First-principles data

Calculations on an O atom (bonded to 1 In, 1 Ga and 1 Zn; 3.56 Å from the defect) at an O vacancy holding one H (charge -1; as H on metal; the missing O was bonded to 2 In, 1 Ga and 1 Zn; nearest metals In at 1.3 Å, In at 2.1 Å, Ga at 2.3 Å, Zn at 2.7 Å and Ga at 3.4 Å) in a-InGaZnO4 (cooling rate 3 K/ps) with LAK on r2SCAN geometries (remark: such values missed their lab check; a learned potential made the glass; metals trap two of the electrons, and in HSE06 such forms are almost never as stable as charge +1) yield a quadrupole coupling C_Q of ¹⁷O of 4.76 MHz.